Computed values

Q: What does HSE06 give for gold incorporated on the aluminum sublattice (Au_{Al}) in alpha-alumina (charge +1, spin 1/2, about C1 symmetry, nucleus: Al with 6 O at 1.82 to 2.02 Å, 2.86 Å from the atom with the most spin) (remark: the isotropic part lacks core polarization)?
A: The aluminum-27 A-tensor principal value closest to zero is -5.61 MHz, the intermediate-magnitude principal value of the ²⁷Al hyperfine tensor is -6.68 MHz and the largest-magnitude principal component of A(²⁷Al) is -7.26 MHz.

Q: What does HSE06 give for Ge on Al's site next to interstitial H in wurtzite AlN in P63mc (charge -1, spin 1/2, about Cs symmetry, nucleus: Al with 4 N at 1.84 to 1.91 Å, 3.3 Å from the atom with the most spin, mean of 2 alike) (remark: this charge is never the stable one; rough, as it's sensitive to the k-mesh; the isotropic part lacks core polarization)?
A: The aluminum-27 A-tensor principal value closest to zero is -5.26 MHz, the intermediate-magnitude principal value of the ²⁷Al hyperfine tensor is -5.96 MHz and the largest-magnitude principal component of A(²⁷Al) is -6.80 MHz.